Computed values

| Compound | System | Functional | Remark | Result |
|---|---|---|---|---|
| stack of α-In2Se3-type In2S3 (fourfold side down), α-In2Se3-type In2S3 (fourfold side down) and α-In2Se3-type In2S3 (fourfold side up) (bottom to top) in AbBcA BaAcB AcBbA stacking | sites lettered from the bottom, anions in capitals | r²SCAN+rVV10 | not checked against measurements | in-plane lattice parameter a constrained to the monolayer value 3.868 Å; magnitude of the electrostatic potential step across a lone α-In2Se3-type In2S3 layer on this lattice 1.64 V |
| 5-layer stack of BN in Ab Bc Cb Bc Cb stacking | sites lettered from the bottom, anions in capitals | r²SCAN+rVV10 | - | in-plane lattice parameter a constrained to the monolayer value 2.498 Å |